Computed values

When *Hf(NH)Cl₃ → *HfNCl₃ + *H on the Hf/N-terminated HfN(100) facet is calculated with rev-vdW-DF2 (remark: the program warned about an electronic state), the stretched N-H bond length in the TS geometry (bond breaking) is 1.56 Å, the absolute value of the transition-state imaginary frequency, frozen slab is 1376 cm^-1, the transition-state net Bader charge of the adsorbate is -1.53 e and the ΔZPE‡ (forward) is -0.14 eV. We ran RPBE on Sn(Ni) in nickel monoaluminide (Pm3̄m) (remark: not checked against measurements; may not be converged with the cell's size) and found that its defect formation energy relative to the lowest-energy Sn site at the Ni-rich limit where a native defect becomes spontaneous is 2.80 eV, its defect formation energy relative to the lowest-energy Sn site at the Al-rich limit where a native defect becomes spontaneous is 0.99 eV and its formation energy relative to the most stable Sn site, at the midpoint of the chemical potential range is 1.89 eV. When the reaction O-H* + Hf(NEtMe)4 → O-Hf(NEtMe)3* + HNEtMe (Hf(NEtMe)4 = tetrakis(ethylmethylamido)hafnium) on OH-covered Cu₂O(100) (5.6 bridging OH per nm²), a model for native Cu oxide (1.43 nm² cell, gas at 10 Pa) is calculated with transition-state theory on HSE06-D3(BJ)//r²SCAN+rVV10 (remark: r2SCAN+rVV10 missed its lab check on sticking probabilities; an upper limit; no saddle was found), the base-10 logarithm of the per-site net rate in s⁻¹ at 150 °C, assuming no competing reactions is 4.1, the base-10 logarithm of the per-site net rate in s⁻¹ at 250 °C, assuming no competing reactions is 4.1, the base-10 logarithm of the per-site net rate in s⁻¹ at 350 °C, assuming no competing reactions is 4.0 and the base-10 logarithm of the per-site net rate in s⁻¹ at 450 °C, assuming no competing reactions is 4.0. When a Zn atom (neighbours O at 1.88, 1.98 and 2.04 Å; nearest metal In at 2.95 Å; 2.06 Å from the defect) at an O vacancy (charge +1; the missing O was bonded to 1 In, 1 Ga and 2 Zn; nearest metals Ga at 2.0 Å, Zn at 2.1 Å, Zn at 2.3 Å, In at 2.6 Å and Ga at 3.3 Å) in amorphous In-Ga-Zn oxide (In:Ga:Zn = 3:1:2) is calculated with HSE06 on r²SCAN geometries (remark: not checked against measurements; a learned potential made the glass; the isotropic part lacks core polarization; this form is never the stable one in HSE06), the ⁶⁷Zn isotropic hyperfine parameter A_iso is 180 MHz, the ⁶⁷Zn hyperfine principal value (smallest in magnitude) is 172 MHz, the ⁶⁷Zn hyperfine principal value (intermediate in magnitude) is 174 MHz and the principal ⁶⁷Zn hyperfine coupling constant of largest magnitude is 195 MHz. We ran HSE06 on a Si atom (bonded to 3 O at 1.61 to 1.66 Å and 1 Si at 2.51 Å; 1.2 Å from the defect's centre; 2.4 Å into the amorphous SiO2 from the Si/SiO2 interface at the channel's upper face) at an O vacancy (charge 0; 2.2 Å into the amorphous SiO2 from the Si/SiO2 interface at the channel's upper face) in a stack of Hf₀.₅Zr₀.₅O₂/SiO₂ on a (001)-oriented silicon substrate (remark: one small model of the interface) and found that its Si IAO charge (ground state) is 1.39 e. When the gas-phase ion-pair formation e⁻ + Ti(NMe2)(OH)2 → Ti(NMe2)(OH)⁺ + OH⁻ + e⁻ is calculated with PBE0-D3(BJ)//ωB97X-D3(BJ) (remark: not checked against measurements), the 0 K thermochemical limit for the reaction is 9.71 eV. When a F(O)-V(N) pair in sinoite (disilicon dinitride oxide) (charge +1, spin 1/2, about C1 symmetry, nucleus: O with 2 Si at 1.61 to 1.63 Å, 1.61 Å from the atom with the most spin) is calculated with HSE06 (remark: this charge is never the stable one), the isotropic hyperfine interaction with the oxygen-17 nucleus is -21.7 MHz, the ¹⁷O anisotropic hfi parameter (A∥ − a)/2 is -6.31 MHz, the quadrupolar coupling constant χ of oxygen-17 is -5.26 MHz, the EFG asymmetry parameter η is 0.16, the atomic spin population (Voronoi partitioning) is 0.037 electrons and the s contribution to the site's PAW-sphere spin magnetisation is 0.003 electrons. We ran r²SCAN+rVV10 on m-phase Hf₀.₅Zr₀.₅O₂ (P21/c) with a germanium content of 6.25% of all cations (clamped to the polar phase's (001) plane at -1% biaxial strain, in its own lowest orientation, one quasi-random Hf15Zr15Ge2O64 cell) and found that its lattice angle β is 97.9 deg, its unit-cell volume per cation site is 34.03 Å^3 and its mean in-plane stress (tensile positive) is -2.1 GPa. We ran LDA on N-doped Pca2₁ Hf₀.₅Zr₀.₅O₂ with N substituting on 3.12% of the anion sublattice and compensating O vacancies on 1.56% of O sites ((001) film at 0% biaxial strain, one quasi-random Hf16Zr16O61N2 cell, single domain, axis 1 the long one and 3 along the polarization as counted from fluorite) (remark: not checked against measurements) and found that its e33 is -1.26 C m⁻², its e31 is -0.97 C m⁻², its e32 is -1.34 C m⁻², its e15 is -0.11 C m⁻² and its e24 is 0.72 C m⁻². When the gas-phase reaction Li(thd) → Li + thd (thd: 2,2,6,6-tetramethyl-3,5-heptanedionato) is calculated with a collision-limit estimate on r²SCAN-D4//PBE0-D3(BJ) (remark: not checked against measurements), the upper limit of log10 k∞ (k∞ in s⁻¹) at 200 °C is -34.2, the upper limit of log10 k∞ (k∞ in s⁻¹) at 300 °C is -25.1 and the upper limit of log10 k∞ (k∞ in s⁻¹) at 400 °C is -18.7. We ran RPBE on an O vacancy near the interface of nitrided SiO2 on Si(001) (5.0 Å into the amorphous SiO2 from interface 1, total charge 0, reaction: Si-Si + H2 → Si-H + H-Si) (remark: one path at one site in one model; not checked against measurements) and found that its forward activation energy is 2.57 eV, its activation energy of the reverse reaction is 1.90 eV and its ΔE = E_final − E_initial is 0.67 eV. When gaseous Cu(allyl)2⁺ (singlet, cation of: bis(allyl)copper) is calculated with ωB97X-D3(BJ), the distance from the Cu centre to the nearest ligand C atom is 2.026 Å, the longest centre–ligand distance r_max(Cu–C) is 2.043 Å and the allyl-Cu-allyl angle is 180 degrees.